When CdCl4In2 (space group Pbam, orthorhombic) is calculated with r2SCAN+rVV10, the heat of formation is -1.19 eV/atom.

We ran DFT (r2SCAN) on Li3Tl2 (space group R-3m, rhombohedral) and found that its DOS(EF) is 0.22 per eV per atom.